Calculated properties

Q: What does r²SCAN+rVV10 give for CsCdInBr4 [P21/m, no. 11]?
A: The Cd–Br nearest-neighbor distance is 2.57 Å, the In–Br nearest-neighbor distance is 3.03 Å and the Cs–Br nearest-neighbor distance is 3.56 Å.

Task: estimate the GW (G0W0 from r²SCAN) result for magnesium cobalt diphosphate [C2, no. 5].
Answer: calculated band gap 5.1 eV

Task: estimate the HSE06 hybrid DFT result for Ac4N2Te2Se [C2/m, no. 12].
Answer: calculated direct gap Eg^dir 1.62 eV, calculated Eg^SOC 1.43 eV and calculated lowest direct energy gap with spin–orbit effects 1.48 eV

Task: estimate the r2SCAN meta-GGA result for V2FePt8 [C2/m, no. 12].
Answer: mean atomic volume 15 Å³ per atom

Q: What does r²SCAN+rVV10 shifted to the HSE06 gap give for BaSrMnSe3 [Pnma, no. 62]?
A: The RI (long-wavelength limit) is 2.33, the high-frequency dielectric constant ε∞ is 5.42, the refractive index n (λ = 589 nm) is 2.47, the static electronic birefringence is 0.003, the birefringence (λ = 589 nm) is 0.008 and the photon energy hν at the 1 per micron onset of direct absorption is 3.04 eV.

Task: estimate the r2SCAN meta-GGA result for BaCoCm2S5 [I4/mcm].
Answer: energy offset ΔE to the next same-spin valence band 0.15 eV

Task: estimate the r2SCAN meta-GGA result for ThNi2 [P6/mmm, no. 191].
Answer: NN Ni–Ni separation 2.35 Å and Th–Ni nearest-neighbor distance 3.02 Å

Task: estimate the r2SCAN meta-GGA result for VCr2C [Cmcm].
Answer: L* value 81, CIELAB a* 0.00, b* 1 and CIELAB chroma C* 1

Task: estimate the r²SCAN+rVV10 result for LiPd2S3 [R-3m, no. 166].
Answer: Vzz(Li) -0.02 ×10²¹ V/m², asymmetry parameter η of the Li EFG tensor 0.00, modulus of the lithium nuclear quadrupole coupling e²Qq/h 0.019 MHz, highest Li NQR frequency 0.010 MHz, Vzz(S) -3.51 ×10²¹ V/m² and asymmetry parameter η of the S EFG tensor 0.48

Task: estimate the r²SCAN+rVV10 result for La4ZnSe2S [P2/m, no. 10].
Answer: unscreened free-electron (Drude) plasma energy 2.33 eV, smallest principal value of unscreened ħω_p 1.97 eV, lowest volume plasmon energy Ep 11.75 eV, Q_LSP (−ε′/ε″) at 633 nm 0.49, solar-weighted absorptance of an optically thick sample 52 % and VLT (10 nm film) 65 %

Q: What does r2SCAN meta-GGA give for CaYIr6B4 [Pmmm, no. 47]?
A: The D(EF) with spin-orbit interaction is 0.25 per eV per atom and the cohesive energy with SOC is 6.45 eV per atom.

Task: estimate the r²SCAN+rVV10 shifted to the HSE06 gap result for NpHIBr [R3m, no. 160].
Answer: RI (long-wavelength limit) 2.16, high-frequency dielectric constant ε∞ 4.65, refractive index n (λ = 589 nm) 2.23, static electronic birefringence 0.052, birefringence (λ = 589 nm) 0.069 and Abbe number 19